First-principles data

hexagonal Ta$_5$Ga$_3$B (space group P6$_3$/mcm) by DFT-r2SCAN -> calculated density 13.59 g/cm³, signed distance to the hull of all other phases (positive above) -28 meV/atom, atomization energy per atom 6.55 eV per atom, total density of states (TDOS) at E$_F$ 0.24 per eV per atom
tetragonal Nd$_5$Ir$_2$Bi (space group I4/mcm) by DFT-r2SCAN -> calculated density 9.64 g/cm³, signed distance to the hull of all other phases (positive above) 26 meV/atom, total density of states (TDOS) at E$_F$ 0.74 per eV per atom